First-principles data

Crystal & Space group & System & experiment & Functional & Result \\
\hline
rhombohedral Sc₂GaAlO₆ & R3, rhombohedral & - & - & PBE & cell length a 5.171 Å; c-axis lattice parameter 13.67 Å; crystal density 4.447 g cm⁻³; nearest-neighbor distance averaged over all atoms 1.954 Å; mean Sc–neighbor distance (6 nearest neighbors) 2.136 Å \\
hexagonal Zr₆CoAl₂ & P6̄2m, hexagonal & - & a = 7.93, c = 3.31 Å (β1-K2UF6 type, X-ray powder diffraction), density 6.08 g/cm³ (β1-K2UF6 type, X-ray density, X-ray powder diffraction) & PBEsol & cell length a 7.858 Å; c-axis lattice parameter 3.285 Å; crystal density 6.240 g cm⁻³; nearest-neighbor distance averaged over all atoms 2.752 Å; mean Al–neighbor distance (11 nearest neighbors) 3.001 Å \\
rock-salt boron phosphide & - & - & BP (sphalerite, F-43m): density 2.9 g/cm³ (low-temperature form) & PBE & cell length a 4.326 Å; crystal density 3.429 g cm⁻³; nearest-neighbor distance averaged over all atoms 2.163 Å; mean P–neighbor distance (6 nearest neighbors) 2.163 Å \\
monoclinic SnGe₂C₃ & Cc, monoclinic & B-on-C substitution (site 2 of 3), 1 in 18 & - & PBEsol & cell length a 5.795 Å; lattice parameter b 10.05 Å; c-axis lattice parameter 5.782 Å; average distance from the dopant site to its 4 nearest neighbors 2.084 Å; volume change per atom 0.867 % \\
orthorhombic HfGe₃O₈ & Cmmm, orthorhombic & - & - & r²SCAN & cell length a 6.327 Å; lattice parameter b 6.452 Å; c-axis lattice parameter 5.950 Å \\
GeSi2O6 & C2 & - & - & PBE & cell length a 8.806 Å; lattice parameter b 4.999 Å; c-axis lattice parameter 5.573 Å; β (conventional cell) 90.66 deg \\
orthorhombic TiSiO₄ (titanium orthosilicate) & Cmmm, orthorhombic & F-on-O substitution (next to 2 Si and 1 Ti), 6.25% F & - & PBE & cell length a 6.236 Å; lattice parameter b 6.427 Å; c-axis lattice parameter 2.813 Å; average distance from the dopant site to its 3 nearest neighbors 2.080 Å; volume change per atom 0.886 % \\
rhombohedral GeSi₅C₅Sn & R3, rhombohedral & - & - & r²SCAN & cell length a 5.695 Å; c-axis lattice parameter 16.22 Å \\